Simulation summary

CH₂C(CH)CH₂O_ads on ruthenium (101̄5) | rev-vdW-DF2 | shortest bond from adsorbate C to surface Ru: 2.06 Å | shortest bond from adsorbate H to surface Ru: 1.91 Å | shortest bond from adsorbate O to surface Ru: 2.07 Å | C-H bond length within the adsorbate: 1.18 Å | longest C-C bond length within the adsorbate: 1.53 Å | C-O bond length within the adsorbate: 1.44 Å